Calculated properties

homogeneous gas-phase step Ir(Me-amd)(CO)2 + OH ⟶ Ir(CH3NC(CH2)NCH3)(CO)2 + H2O, with Me-amd = N,N'-dimethylacetamidinate, Me-amd: N,N'-dimethylacetamidinate by ωB97M-V//ωB97X-D3(BJ) (remark: this method missed its lab check on transition metals' reaction enthalpies) -> H(products) − H(reactants) at 298 K -86.8 kJ/mol, ΔG_rxn (100 °C, 1 bar) -88.2 kJ/mol, ΔG_rxn (200 °C, 1 bar) -89.1 kJ/mol, ΔG_rxn (300 °C, 1 bar) -90.2 kJ/mol, ΔG_rxn (400 °C, 1 bar) -91.3 kJ/mol
metallic rhodium (Fm-3m), Co solute atom at the (111) surface, substitutional Co in the topmost Rh layer midway between close-packed steps (type B, triangular microfacet), Co–Co spacing 8.0 Å in the step direction, unreconstructed vicinal (332) with 12.3 Å terraces by GGA-PBEsol -> perpendicular distance d_⊥ above the bulk-terminated terrace -0.14 Å, nearest Co–Rh separation 2.55 Å
titanium monosilicide (Pnma), iridium diffusion by exchange with a vacancy, on the Si site, paired with a V_Si, axes b < c < a by optB86b-vdW on r²SCAN geometries (remark: not checked against measurements; an upper bound; activation energies built on it missed their lab check) -> E_m along [010] 2.79 eV, upper bound on the barrier to 3D long-range migration, E_m 3.06 eV, peak energy of the highest impurity–vacancy exchange step, measured from the most strongly bound impurity–vacancy pair 2.73 eV
ditantalum carbide (P-3m1), germanium diffusion by exchange with a vacancy, substitutional on the Ta site, paired with V_Ta by RPBE on r²SCAN geometries (remark: the same calculation in r2SCAN missed its lab check) -> activation energy of diffusion at a fixed vacancy concentration 2.78 eV
C (Fd-3m), Ge on C's site next to a vacancy of C, charge -1, spin 1/2, about C2h symmetry, nucleus: C with 4 C at 1.53 to 1.56 Å, 1.53 Å from the atom with the most spin, mean of 4 alike by HSE -> smallest-magnitude principal value of the ¹³C hyperfine tensor -5.85 MHz, ¹³C hyperfine principal value A_2 (intermediate in magnitude) -7.19 MHz, A(¹³C) principal value (largest in magnitude) -7.62 MHz, core-polarization correction to the ¹³C Fermi-contact hyperfine coupling 0.57 MHz
clean NiSi(010) surface (indexed in Pnma with b as the shortest axis), Cl atom (bonded to Ge) of intact adsorbed GeCl4, coverage 0.89 × 10¹⁴ cm⁻² by PBEsol ΔSCF on r²SCAN+rVV10 geometries (remark: not checked against measurements; the thin slab distorts; the surface is metastable, as it has a lower form; partly dissociated, with a bond stretched by over 18%; at best metastable, as a reacted form is lower; a charge-transfer final state, so the main line may lie higher) -> Cl 2p3/2 binding energy shift relative to Cl bonded to Ge in gas-phase GeCl4 (work function of the adsorbate-free surface added) -3.13 eV
RhSi (Pnma), Cd on Rh's site, rich limits set by the pure elements or spontaneous vacancies, ignoring other compounds by r²SCAN (remark: not checked against measurements) -> Cd impurity formation energy in the Rh-rich limit, referenced to bulk Cd 2.85 eV, Cd impurity formation energy in the Si-rich limit, referenced to bulk Cd 1.16 eV
a-InGaO (In:Ga = 2:1), Ga atom (bonded to 4 O; 3.05 Å from the defect) at an O vacancy with one H 4.4 Å away (charge +1; as H on metal; the missing O was bonded to 1 In and 2 Ga; the metals nearest to the vacant site are Ga at 2.1 Å, Ga at 2.5 Å, In at 2.7 Å, In at 3.1 Å and Ga at 3.2 Å) by r²SCAN (remark: not checked against measurements; a learned potential made the glass; without the cell's charged background, about 0.2 eV higher per unit of positive charge; with the core hole its sign may differ) -> Ga 1s BE shift (initial state only) vs. mean Ga BE of the defect-free film -0.06 eV, Ga 1s binding energy shift in the initial-state approximation, relative to the same atom without the defect 0.04 eV
the reaction BH2OC(CF3)(CHC(CF3)(O))* → BHOC(CF3)(CHC(CF3)(O))* + H* on Ir(211) by r²SCAN+rVV10//rev-vdW-DF2 (remark: the same calculation in rev-vdW-DF2 missed its lab check; a bond is so stretched that an adsorbate may be little more than its pieces; a lower, chelated state may have been missed; the barrier may be far too high, as the path may not begin at the reactant's lowest pose) -> forward barrier E_a,fwd, referenced to the adsorbed reactant 0.13 eV
Ni2Al3 (P-3m1), tantalum diffusion by exchange with a vacancy, substitutional on the Al site, paired with V_Al by r²SCAN -> q_Bader(Ta) at the transition state 0.97 e, magnetic moment of Ta at the transition state 0 μB, relaxation volume at the saddle point -2.5 Å3, shortest Ta-Ni interatomic distance at the saddle point 2.37 Å, shortest Ta-Al interatomic distance at the saddle point 2.71 Å
cobalt monoaluminide (Pm-3m), randomly located aluminum vacancy defects (V_Al), starting from ferromagnetic order, with defects on 12% of aluminum positions, or 6.1 out of 100 sites in the crystal by LDA on PBEsol geometries (remark: not fully relaxed) -> average local moment magnitude 0.02 μB, largest local magnetic moment magnitude 1.15 μB
hydroxylated β-Ga2O3(010) at a terminal OH coverage of 5.8 nm⁻² and a bridging OH coverage of 5.8 nm⁻², Si atom (in C3H9Si; bonded to 3 C, and to O of the surface) of reacted SiMe3Cl (split into C3H9Si (on O) and Cl (on Ga)), coverage 0.73 × 10¹⁴ cm⁻² by r²SCAN ΔSCF on r²SCAN+rVV10 geometries (remark: its lab check passed, but had no case like this; other products may be lower) -> Si 2p3/2 core ionization energy (relative to the vacuum level of the surface with no adsorbate, calibrated using one experimental peak) 106.37 eV
C interstitial near the amorphous HfO2/amorphous InGaZn4O7 interface, 4.3 Å into the amorphous HfO2 from interface 1, bonded to 3 O at charge +4, bonded to 1 Hf + 2 O at charge +2 by HSE (remark: one site in one model; a metastable level; includes a wider rearrangement of the stack; not converged with the cell's size; this method missed its lab check; includes rebonding) -> charge transition level above the a-InGaZn4O7 VBM for +2 → +3, at the fixed geometry of the initial charge state 0.21 eV, reorganization energy in the final charge state, q = +2 → +3 2.19 eV, mass-weighted atomic displacement on charge capture or emission, ΔQ (+3/+2) 8.8 amu^½ Å
β-Si3N4(0001) termination carrying 6.0 NH2 + 6.0 NH per nm², C atom (in a molecule with no bond to the surface; bonded to 2 C and 2 Co) of intact adsorbed dicobalt hexacarbonyl tert-butylacetylene, coverage 0.67 × 10¹⁴ cm⁻² by PBEsol ΔSCF on r²SCAN+rVV10 geometries (remark: not checked against measurements; less sure, as electrons probably drifted into a level that the hole pulls down) -> core-level C 1s binding-energy shift (relative to C bonded to 2 C and 2 Co in gaseous CCTBA) -1.02 eV
a-GaZnO (Ga:Zn = 1:1), Ga atom (bonded to 4 O; 3.73 Å from the defect) at an O vacancy holding two H (charge +2; as one H on metal and a hydroxyl; the missing O was bonded to 2 Ga and 1 Zn; nearest metals Ga at 1.8 Å, Zn at 2.2 Å, Ga at 2.9 Å, Zn at 3.1 Å and Ga at 3.2 Å) by HSE06 on r²SCAN geometries (remark: such values missed their lab check; a learned potential made the glass) -> C_Q(⁷¹Ga) -5.8 MHz
gas-phase abstraction reaction between Co(acac)2 and oxygen atoms producing Co(CH3C(O)CHC(CH2)O)(acac) plus OH, acac: acetylacetonate by r²SCAN-D4//ωB97X-D3(BJ) (remark: the same calculation in ωB97M-V missed its lab check on activation energies; the saddle lies below the separated products) -> enthalpy of activation at 298 K relative to the separated reactants on the quartet path -133.3 kJ/mol